Computed values

| Crystal | Symmetry | Functional | Mean density of states in a window of roughly ±0.4 eV centred on EF [states/eV per atom] |
|---|---|---|---|
| Ga2NAs | Pmc21 | r2SCAN meta-GGA | 0.040 |